DFT results

HSE06 run on CuZnP2O7 in P-1 finished: calculated lowest direct bandgap = 4.19 eV
r2SCAN run on Ag₂InGeS₄ in I4̄ finished: ε2^inter(0.5 eV) = 0.00, ε2^inter(0.75 eV) = 0.00, ε2^inter(1 eV) = 0.00, ε2^inter(1.25 eV) = 2.2, ε2^inter(1.5 eV) = 2.5, ε2^inter(2 eV) = 2.1
r2SCAN run on Zr₂NbAl in P4/mmm finished: ωp = 4.56 eV, vF,rms = 3.80 ×10⁵ m/s, product of resistivity and mean free path = 9.60 ×10⁻¹⁶ Ω m², smallest principal plasma frequency = 2.88 eV, maximum Drude plasma frequency = 5.20 eV, ρ0λ along the best axis = 7.48 ×10⁻¹⁶ Ω m²
r2SCAN run on CaSnF₆ in Fm3̄m finished: ⟨V_Bader⟩(Ca) = 12.0 Å^3, ⟨V_Bader⟩(Sn) = 9.2 Å^3, ⟨V_Bader⟩(F) = 17.5 Å^3
HSE06 run on barium thiocyanate in C2/c finished: calculated energy band gap = 5.12 eV
r2SCAN+rVV10 run on Tl₂OsBr₂Cl₄ in C2/m finished: net spin moment = 0.00 μB per atom
r2SCAN run on Ca₃IrSn₃ in C2/m finished: Ca 3d PDOS at EF (states/eV/Ca atom) = 0.31, Ir 5d PDOS at EF (states/eV/Ir atom) = 0.67, Sn 5s PDOS at EF (states/eV/Sn atom) = 0.027, Sn 5p PDOS at EF (states/eV/Sn atom) = 0.42
r2SCAN run on Pb₂CoPaS₅ in Cmc2₁ finished: closest Co–S contact distance = 2.31 Å, closest Pa–S contact distance = 2.61 Å, closest Pb–S contact distance = 2.79 Å